First-principles data

Task: estimate the transition-state theory on HSE06-D3(BJ)//r²SCAN+rVV10 with a CCSD(T) cluster correction result for the etch step (*O)3Si(OH) + H2O(g) → (*O)2Si(OH)2 + *OH (H2O breaking the Si-O back bond, with a neighbouring group of the surface as the proton's relay) on amorphous SiO₂ surface bearing 4.1 OH per square nanometer (at the Si atom initially coordinated to four O atoms at 1.59, 1.62, 1.64 and 1.65 Å, breaking the 1.65 Å bond, 1.45 nm² supercell) (remark: r2SCAN+rVV10 missed its lab check on barriers; a higher saddle may lie on the way; one patch of a glass that a learned potential made; one site of one small amorphous model; the surface is metastable, as it has a lower form).
Answer: log10 of the rate of crossing the barrier in s⁻¹ (from the gas at 1 Torr, per free site, 25 °C) -16.4, log10 of the rate of crossing the barrier in s⁻¹ (from the gas at 1 Torr, per free site, 250 °C) -8.9, log10 of the rate of crossing the barrier in s⁻¹ (from the gas at 1 Torr, per free site, 600 °C) -4.7, log10 of the rate constant of crossing the barrier in s⁻¹ (from the adsorbed state, 25 °C) -15.4, log10 of the rate constant of crossing the barrier in s⁻¹ (from the adsorbed state, 250 °C) -3.8 and log10 of the rate constant of crossing the barrier in s⁻¹ (from the adsorbed state, 600 °C) 2.3

Q: What does transition-state theory on HSE06-D3(BJ)//r²SCAN+rVV10 with a ωB97M-V cluster correction give for the etch step (*Si)3Si• + CHF3(g) → (*Si)3SiF + CHF2(g) (the dangling bond taking F from CHF3) on Si(111), with one H on each top Si atom (1.15 nm² cell) (remark: r2SCAN+rVV10 missed its lab check on barriers; semilocal DFT tends to lower or remove radicals' barriers)?
A: The log10 of the rate of crossing the barrier in s⁻¹ (from the gas at 1 Torr, per free site, 25 °C) is -20.5, the log10 of the rate of crossing the barrier in s⁻¹ (from the gas at 1 Torr, per free site, 250 °C) is -10.4, the log10 of the rate of crossing the barrier in s⁻¹ (from the gas at 1 Torr, per free site, 600 °C) is -4.7 and the log10 of the rate constant of crossing the barrier in s⁻¹ (from the adsorbed state, 25 °C) is -11.9.

Q: What does transition-state theory on ωB97M-V//r²SCAN+rVV10 give for the reaction Ge2H6(g) → Ge2H5* + H* (dissociative adsorption; Ge2H5 goes to the Ge atom and H to the Si atom) at the two atoms of one dimer (bare Si and bare Ge) on otherwise H-terminated Si(001)-(2×1) (surface cell area 2.36 nm²) (remark: r2SCAN+rVV10 missed its lab check on barriers)?
A: The log10 of the rate of crossing the barrier in s⁻¹ (from the gas at 1 Torr, per free site, 400 °C) is 2.4, the log10 of the rate of crossing the barrier in s⁻¹ (from the gas at 1 Torr, per free site, 600 °C) is 2.3, the log10 of the rate of crossing the barrier in s⁻¹ (from the gas at 1 Torr, per free site, 800 °C) is 2.2, the log10 of the rate of crossing the barrier in s⁻¹ (from the gas at 1 Torr, per free site, 1000 °C) is 2.2, the log10 of the rate constant of crossing the barrier in s⁻¹ (from the adsorbed state, 400 °C) is 9.2 and the log10 of the rate constant of crossing the barrier in s⁻¹ (from the adsorbed state, 600 °C) is 9.9.

Q: What does transition-state theory on rev-vdW-DF2//r²SCAN+rVV10 give for the reaction SiCl4(g) → SiCl3* + Cl* (dissociative adsorption; SiCl3 goes to the C atom and Cl to the Si atom) at an atom of a step's edge and the lower terrace's nearest (bare Si and bare C) on otherwise H-passivated 4H-SiC(0001̄) surface with bilayer-high steps (surface cell area 2.62 nm²) (remark: r2SCAN+rVV10 missed its lab check on barriers)?
A: The log10 of the rate of crossing the barrier in s⁻¹ (from the gas at 1 Torr, per free site, 1100 °C) is 1.0, the log10 of the rate of crossing the barrier in s⁻¹ (from the gas at 1 Torr, per free site, 1350 °C) is 1.1, the log10 of the rate of crossing the barrier in s⁻¹ (from the gas at 1 Torr, per free site, 1600 °C) is 1.2 and the log10 of the rate constant of crossing the barrier in s⁻¹ (from the adsorbed state, 1100 °C) is 10.0.